First-principles data

At the harmonic transition-state theory on optB88-vdW//rev-vdW-DF2 level, the reaction Mo((CH3)3CN)2(N(CH3)2)* → Mo((CH3)3CN)(N(CH3)2)* + (CH3)3CN* on Mo(111) (remark: the same calculation in rev-vdW-DF2 missed its lab check on barriers) shows a log10 of the forward rate constant in s⁻¹ at 200 °C of 9.8, a log10 of the forward rate constant in s⁻¹ at 300 °C of 10.3, a log10 of the forward rate constant in s⁻¹ at 400 °C of 10.7 and a lg(k<sub>rev</sub>/s⁻¹) at 300 °C, site-normalised, unit coverages of 5.3.
According to harmonic transition-state theory on rev-vdW-DF2, the reaction Ru(dmbd)(CO)3* + O* → Ru(CH3C(CH)C(CH2)CH3)(CO)3* + OH* on Ru(10-11) (dmbd: 2,3-dimethylbutadiene) (remark: this method missed its lab check on barriers) has a log10 of the forward rate constant in site⁻¹ s⁻¹ at 200 °C and unit coverages of -2.1, a log10 of the forward rate constant in site⁻¹ s⁻¹ at 300 °C and unit coverages of 0.7, a log10 of the forward rate constant in site⁻¹ s⁻¹ at 400 °C and unit coverages of 2.6 and a lg(k<sub>rev</sub>/s⁻¹) at 300 °C, site-normalised, unit coverages of -0.9.